* ordered Sc<sub>0.5</sub>Al<sub>0.5</sub>N (Pna2<sub>1</sub>, orthorhombic), (100) plane strained biaxially by -0.75%: DFT-PBEsol (remark: doubtful) mean electron mass 1.16 m_e
* Li2TaNbO6 (R-3), at 5 GPa: DFT-PBE mean electron mass 0.64 m_e
* ordered WS<sub>1.25</sub>Se<sub>0.75</sub> (P3m1, trigonal), (0001) plane strained biaxially by -3%: GFN1-xTB (tight binding) mean electron mass 0.71 m_e
* Sn<sub>2</sub>PbSiO<sub>8</sub> (P2, monoclinic): DFT-PBEsol mean electron mass 0.17 m_e
* tungstic oxide (P4/nmm, tetragonal), +0.75% strain applied along the [001] axis: DFT-PBEsol (remark: doubtful) mean electron mass 0.24 m_e; vs expt.: unstrained WO3 (P21/c): electron mass 0.9 m_e (298 K, approximate value)
* moissanite-6H (carborundum), +3% strain applied along the [0001] axis: DFT-PBEsol (remark: doubtful: the k-points may have missed a band edge, or a crossing of bands) mean electron mass 0.68 m_e; vs expt.: unstrained SiC (6H, P63mc): electron mass 0.69 m_e
* TiSiC2 (P63mc), -2% biaxial strain in the (0001) plane: DFT-PBEsol mean electron mass 0.33 m_e
* Al3B5N8 (Amm2), at 2 GPa: rev-vdW-DF2 mean electron mass 0.54 m_e